Simulation summary

a-In-Zn-O (cation ratio In:Zn = 1:3), Zn atom (bonded to 4 O; 3.45 Å from the defect) at an O vacancy (charge 0; the missing O was bonded to 2 In and 2 Zn; nearest metals In at 1.7 Å, Zn at 2.3 Å, In at 2.5 Å, Zn at 2.6 Å and Zn at 3.1 Å); HSE06 on r2SCAN geometries (remark: such values missed their lab check; a learned potential made the glass; it may ionize in a larger cell; includes a lasting rearrangement of the glass; the sign means little, as η is near 1); ⁶⁷Zn NMR quadrupolar coupling parameter C_Q -17.8 MHz
low-density amorphous InGaZnO₄ (4.75 g/cm³), Zn atom (bonded to 4 O at 1.91 to 2.15 Å), defect-free quenched configuration #2; r2SCAN meta-GGA (remark: such values missed their lab check; a learned potential made the glass); ⁶⁷Zn NMR quadrupolar coupling parameter C_Q 43.9 MHz; η (EFG) 0.62
amorphous mixed oxide of indium, gallium and zinc in the atomic proportions 2:1:1, Zn atom (bonded to 4 O; 3.78 Å from the defect) at an O vacancy holding one H (charge -1; as H on metal; the missing O was bonded to 2 In and 2 Zn; nearest metals Zn at 1.5 Å, In at 2.1 Å, In at 2.2 Å, Zn at 2.4 Å and In at 3.4 Å); r2SCAN meta-GGA (remark: such values missed their lab check; a learned potential made the glass; it may ionize in a larger cell; metals trap two of the electrons, and in HSE06 such forms are almost never as stable as charge +1); ⁶⁷Zn NMR quadrupolar coupling parameter C_Q -13.5 MHz; η (EFG) 0.63
amorphous mixed oxide of indium, gallium and zinc in the atomic proportions 1:3:6, Zn atom (bonded to 4 O; 3.27 Å from the defect) at interstitial H (charge +1; as a hydroxyl; nearest metals Zn at 2.5 Å, Zn at 2.7 Å, In at 2.7 Å, Zn at 2.7 Å and Ga at 2.8 Å); LAK on r2SCAN geometries (remark: such values missed their lab check; a learned potential made the glass; includes a lasting rearrangement of the glass); ⁶⁷Zn NMR quadrupolar coupling parameter C_Q -17.3 MHz
amorphous mixed oxide of indium, gallium and zinc in the atomic proportions 1:1:4, Zn atom (bonded to 5 O; 3.28 Å from the defect) at interstitial H (charge -1; as H on metal; nearest metals Zn at 1.7 Å, Zn at 1.8 Å, Zn at 2.2 Å, Zn at 2.7 Å and Zn at 2.9 Å); r2SCAN meta-GGA (remark: such values missed their lab check; a learned potential made the glass; usually not the lowest form at this charge); ⁶⁷Zn NMR quadrupolar coupling parameter C_Q -18.9 MHz; η (EFG) 0.48
a-In-Zn-O (cation ratio In:Zn = 1:1), Zn atom (bonded to 4 O; 3.84 Å from the defect) at an O vacancy holding two H (charge +2; as one H on metal and a hydroxyl; the missing O was bonded to 2 In and 1 Zn; nearest metals Zn at 1.9 Å, In at 2.0 Å, In at 2.3 Å, In at 3.2 Å and In at 3.4 Å); r2SCAN meta-GGA (remark: such values missed their lab check; a learned potential made the glass); ⁶⁷Zn NMR quadrupolar coupling parameter C_Q 24.1 MHz; η (EFG) 0.47
amorphous mixed oxide of indium, gallium and zinc in the atomic proportions 1:1:2, Zn atom (bonded to 4 O at 1.94 to 2.16 Å), defect-free quenched configuration #4; r2SCAN with semicore states (remark: such values missed their lab check; a learned potential made the glass); ⁶⁷Zn NMR quadrupolar coupling parameter C_Q 22.7 MHz
a-Ga-Zn-O (cation ratio Ga:Zn = 1:5), Zn atom (bonded to 4 O; 3.03 Å from the defect) (the lower in coupling of 2 such) at an O vacancy holding two H (charge 0; as two H on metals; the missing O was bonded to 2 Ga and 1 Zn; nearest metals Ga at 1.7 Å, Zn at 1.9 Å, Ga at 2.9 Å, Zn at 3.4 Å and Zn at 3.6 Å); LAK on r2SCAN geometries (remark: such values missed their lab check; a learned potential made the glass; includes a lasting rearrangement of the glass); ⁶⁷Zn NMR quadrupolar coupling parameter C_Q -21.8 MHz